{"formula": "underdense amorphous InGaZnO4 of density 4.75 g/cm³", "case": "In atom (neighbours O at 2.10, 2.11 and 2.19 Å; nearest metal Ga at 3.35 Å; 2.1 Å from the defect) with the most spin in its sphere at an O vacancy holding one H (charge 0; as H on metal; the missing O was bonded to 2 In and 1 Zn; nearest metals In at 2.1 Å, Zn at 2.2 Å, In at 2.4 Å, Ga at 3.1 Å and Ga at 3.8 Å)", "xc": "HSE06 on r2SCAN geometries", "remark": "a learned potential made the glass; it may ionize in a larger cell; this form is never the stable one in HSE06", "net s spin on the atom (in its PAW sphere) [electrons]": 0.249, "net p spin on the atom (in its PAW sphere) [electrons]": 0.073, "net d spin on the atom (in its PAW sphere) [electrons]": 0.002}